compound, symmetry, system, functional, remark, result
polar orthorhombic (Pca21) Hf0.5Zr0.5O2 with Mn on 6.25% of the cation sites and compensating vacancies on 3.12% of the O sites, -, "stress-free, one quasi-random Hf15Zr15Mn2O62 cell, lowest unconstrained path found for polarization reversal in 32 formula units", DFT-PBEsol, not checked against measurements, polarization switching barrier 34.1 meV per formula unit
an adlayer of AlF on Al-terminated Al3Ta(110), -, 1.4 nm² cell, RPBE//rev-vdW-DF2, not checked against measurements, integral adsorption energy per adsorbate at 0.7 nm⁻² (negative if bound) -1.17 eV; integral adsorption energy per adsorbate at 10.8 nm⁻² (negative if bound) -1.47 eV
transformation of surface-bound Mo(NH3)F3 into surface-bound Mo(NH2)(HF)F2 on the Mo/N-terminated (001) facet of β-phase Mo2N, -, -, r²SCAN+rVV10//rev-vdW-DF2, this method puts whole depositions too far uphill, reaction energy with each species adsorbed separately 1.02 eV
Si (Fd-3m) with Te on 0.781% of the Si sites (3.9×10²⁰ cm⁻³), -, "periodic array of neutral dopants, at the undoped r2SCAN lattice, no spin-orbit coupling", TASK on r²SCAN geometries, not checked against measurements, EF − E_CBM of the pure host at equal electron concentration with a homogeneous compensating background charge 0.249 eV
Ge_W defect 4.6 Å below the W(100) surface, -, -, r²SCAN+rVV10 on rescaled rev-vdW-DF2 geometries, the same calculation in rev-vdW-DF2 missed its lab check on pure metals, substitution energy of Ge for W relative to bulk Ge and bulk W 1.53 eV
L12 LuPt3, "Pm-3m, cubic", r2SCAN-optimized geometry, HSE06 + Boltzmann transport with a constant mean free path, the same calculation in r2SCAN missed its lab check, ordinary Hall coefficient for ωcτ ≪ 1 at 295 K (RH < 0 for electrons) 3.13 ×10⁻¹⁰ m³/C
the reaction Al(C2H5)2* → Al(C2H5)* + C2H5* on Al/Rh-terminated RhAl(110), -, -, harmonic transition-state theory on optB88-vdW//rev-vdW-DF2, the same calculation in rev-vdW-DF2 missed its lab check on barriers, "log10(k1/s⁻¹), forward step, T = 200 °C 11.6; log10(k1/s⁻¹), forward step, T = 300 °C 11.8; log10(k1/s⁻¹), forward step, T = 400 °C 12.0; base-10 logarithm of the per-site reverse rate constant in s⁻¹ at 300 °C and unit coverages 9.0"
gaseous RhMe, -, name: methylrhodium, ωB97M-V without VV10//ωB97X-D3(BJ), a ground state's spin is unsure, permanent dipole moment 2.03 D